First-principles data

HSE06 hybrid DFT run on Ca6Ag16N (space group Im-3m), neutral Ag vacancy (12-fold site), 46-atom cell finished: near-Fermi-level density of states (DOS, window half-width ≈ 0.4 eV) = 0.318 states/eV per atom
r2SCAN+rVV10 run on BiMnO₄(010) surface (space group Cmmm, no. 65), d_slab = 13.5 Å finished: net magnetization = 0.50 μB per atom
HSE06 hybrid DFT run on Ca2AgO6I (space group R3), Pt substituting for Ag, 1 in 4 (remark: doubtful: it includes the strain energy of another functional's geometry) finished: substitution energy = 2.27 eV
r2SCAN+rVV10 run on AgLaO (space group P4/nmm, no. 129), Au-for-Ag substitution, 1 of 8 replaced finished: substitution energy = -0.85 eV
HSE06 hybrid DFT run on LiS₂Y(110) surface (space group I4₁/amd, no. 141), d_slab = 9.5 Å finished: VBM depth below vacuum = 5.36 eV
SOGGA11 run on ordered In₀.₆₂₅Ga₀.₃₇₅Se (space group Pm, no. 6), I-for-Se substitution (site 8 of 8), 1 of 16 replaced (remark: doubtful: it includes the strain energy of another functional's geometry) finished: substitution energy = 1.57 eV
r2SCAN meta-GGA run on CCrMo(112̄0) surface (space group P3m1, no. 156), d_slab = 5.9 Å (remark: doubtful) finished: net magnetization = 0.39 μB per atom
SevenNet-0 (machine-learned potential) run on NdO₄Sc (space group Cm, no. 8) finished: E_mix (ref. ScO₂ and NdO₂, both C2/m) = 56.56 meV/atom